First-principles data

When gaseous GeCl3(O2CH) (name: trichloro(formato)germane) is calculated with CCSD(T)//ωB97X-D3(BJ) (remark: not checked against measurements), the vertical ionization energy is 11.45 eV, the adiabatic ionization energy (AIE) is 10.65 eV, the VEA is 0.28 eV, the adiabatic electron affinity (AEA) is 1.78 eV and the vertical detachment energy (VDE) of the anion is 3.61 eV.